{"formula": "MoSrF6", "sg": "#148", "xc": "r²SCAN", "remark": "doubtful: the run may have ended in a false, metastable or unconverged electronic or spin state", "lowest Γ-point phonon frequency excluding acoustic modes (imaginary reported as negative) [cm⁻¹]": -658.9}
{"formula": "Zn3Sr2", "sg": "#71", "xc": "PBEsol", "lowest Γ-point phonon frequency excluding acoustic modes (imaginary reported as negative) [cm⁻¹]": 67.78}
{"formula": "GeSi3", "sg": "#115", "case": "P = 1 GPa", "xc": "PBEsol", "lowest Γ-point phonon frequency excluding acoustic modes (imaginary reported as negative) [cm⁻¹]": 112.6, "mean phonon thermal conductivity κph at a temperature of 300 K [W m-1 K-1]": 72.64, "κL (⊥ c, 300 K) [W m-1 K-1]": 76.22, "mean phonon thermal conductivity κph at 300 K, excluding phonon-isotope scattering [W m-1 K-1]": 80.08, "experiment": "Si0.75Ge0.25 (alloy, amorphous): thermal conductivity = 0.76 W/(m K) (film, differential 3-omega), thermal conductivity = 0.76 W/(m K) (298 K, cross-plane, sputtered film)"}
{"formula": "Zn2SrF6", "sg": "#162", "xc": "PET-MAD-S 1.6 (machine-learned potential)", "lowest Γ-point phonon frequency excluding acoustic modes (imaginary reported as negative) [cm⁻¹]": 99.40}
{"formula": "Zn3BeTe4", "sg": "#215", "case": "(001)-plane biaxial strain: +3%", "xc": "PBEsol", "lowest Γ-point phonon frequency excluding acoustic modes (imaginary reported as negative) [cm⁻¹]": 54.85, "average high-frequency dielectric constant": 8.702, "static refractive index n(0) averaged over directions": 2.950}
{"formula": "SnMgN2", "sg": "#8", "xc": "vdW-DF2", "lowest Γ-point phonon frequency excluding acoustic modes (imaginary reported as negative) [cm⁻¹]": 101.3}
{"formula": "Ag3Zr2", "sg": "#129", "case": "ε_biax = +2% in the (100) plane, all other strains zero", "xc": "PET-MAD-S 1.6 (machine-learned potential)", "lowest Γ-point phonon frequency excluding acoustic modes (imaginary reported as negative) [cm⁻¹]": 47.38}
{"formula": "Zn2Li2RbCsO4", "sg": "#21", "case": "+2% [001] uniaxial strain", "xc": "r²SCAN", "lowest Γ-point phonon frequency excluding acoustic modes (imaginary reported as negative) [cm⁻¹]": 46.00, "average high-frequency dielectric constant": 3.422, "static refractive index n(0) averaged over directions": 1.850}
{"formula": "AlAgSe2", "sg": "#156", "case": "keeping the AgAlS2 lattice", "xc": "r2SCAN+D3(BJ)", "lowest Γ-point phonon frequency excluding acoustic modes (imaginary reported as negative) [cm⁻¹]": 62.27, "average high-frequency dielectric constant": 8.408, "static refractive index n(0) averaged over directions": 2.900, "optical birefringence (extraordinary minus ordinary)": 0.137, "experiment": "unstrained AlAgSe2 (chalcopyrite, I-42d): refractive index = 2.47"}
{"formula": "Cu3SrBaO5", "sg": "#38", "case": "(001)-plane biaxial strain: -2%", "xc": "PBEsol", "lowest Γ-point phonon frequency excluding acoustic modes (imaginary reported as negative) [cm⁻¹]": 57.42}
{"formula": "monoclinic BiBa2SbO6", "case": "+2% [100] uniaxial strain", "xc": "r²SCAN", "lowest Γ-point phonon frequency excluding acoustic modes (imaginary reported as negative) [cm⁻¹]": -39.66, "average high-frequency dielectric constant": 4.916, "static refractive index n(0) averaged over directions": 2.217}
{"formula": "Ca2Al2Se5", "sg": "P-3m1", "case": "+0.5% biaxial strain in the (0001) plane", "xc": "MACE-MPA-0+D3(BJ) (machine-learned potential)", "lowest Γ-point phonon frequency excluding acoustic modes (imaginary reported as negative) [cm⁻¹]": 33.22}
{"formula": "Li2InO2F", "sg": "P-3m1", "xc": "PBEsol", "lowest Γ-point phonon frequency excluding acoustic modes (imaginary reported as negative) [cm⁻¹]": 104.8, "average high-frequency dielectric constant": 3.374, "static refractive index n(0) averaged over directions": 1.837}
{"formula": "In2Te5", "sg": "I4/m", "xc": "HSE06", "lowest Γ-point phonon frequency excluding acoustic modes (imaginary reported as negative) [cm⁻¹]": 45.48}
{"formula": "VTa5", "sg": "#65", "case": "(010)-plane biaxial strain: +1.5%", "xc": "r²SCAN", "lowest Γ-point phonon frequency excluding acoustic modes (imaginary reported as negative) [cm⁻¹]": 78.47}
{"formula": "AuLaO2", "sg": "#166", "case": "(0001)-plane biaxial strain: +1%", "xc": "MACE-MPA-0 (machine-learned potential)", "lowest Γ-point phonon frequency excluding acoustic modes (imaginary reported as negative) [cm⁻¹]": 75.61}